hybrid DFT (HSE06) run on Si39C41 [Pm] finished: net spin moment = 0.00 μB/atom